Simulation summary

1. FePTe3, isolated sheet: DFT-HSE06 IP 5.80 eV
2. SnNiCuAg(100) in Pmn2_1, 8.9 Å film: DFT-PBE average nearest-neighbor distance ⟨d_NN⟩ 2.642 angstrom, film thickness (nucleus to nucleus) 7.394 angstrom, closest atom–atom distance 2.590 angstrom
3. ScGe2SbSe5 in P3m1: rev-vdW-DF2 computed lowest direct bandgap 0.656 eV
4. Pt2GeSi in Pmma, (100) surface, 9.9 Å film: DFT (LDA) N(E) within ~0.2 eV of E_F 0.189 states/eV per atom
5. 6H-SiC in P63mc, P substituting for Si (site 1 of 3), 5.56% P: DFT-PBE (remark: doubtful) computed largest E_g near the Fermi energy 1.825 eV; vs measured: undoped SiC (6H, P63mc): band gap = 3.0 eV (298 K)
6. Nb2Pb4AlScO12 in Amm2: DFT-PBE volume 13.4 Å3/atom
7. barium monosilicide (BaSi) in Cmcm, (001) slab, 6.1 Å film: DFT-PBEsol surface energy 0.68 J m-2
8. TiGeSi(100) in Fdd2, 3.7 Å film: DFT-PBE N(E) within ~0.2 eV of E_F 0.657 states/eV per atom
9. beta-gallium(II) sulfide in P6_3/mmc, isolated sheet, 2 layers: optB88-vdW CBM depth below vacuum 3.89 eV
10. VSiC2 in R3m, (11-20) surface, 6.2 Å film: DFT-PBEsol (remark: doubtful) N(E) within ~0.2 eV of E_F 0.331 states/eV per atom
11. ordered HfS1.5Se0.5 in P3m1, neutral Se monovacancy, 24-atom cell: DFT-PBE (remark: doubtful: the moment doesn't fit the electron count, so bands are partly filled on this k-mesh) net magnetic moment of the simulation cell (spin only) 1.604 μ_B, maximum local spin moment 0.199 μ_B
12. WSiO4(110) in I4_1md, 4.3 Å film: DFT-PBEsol surface energy 0.92 J m-2
13. ordered Sn0.5Si0.5SSe in P1: DFT-PBEsol volume 26.5 Å3/atom
14. molybdite (molybdenum trioxide), isolated sheet, 2 layers: rev-vdW-DF2 hole effective mass (harmonic mean over directions) 1.190 mₑ
15. ordered Ga0.5Al0.5N in P3m1: HSE06@PBE computed VBM–CBM gap 4.22 eV
16. Ga3In2AlAs6(10-10) in P31m, 18.4 Å film: HSE06@PBE computed VBM–CBM gap 1.33 eV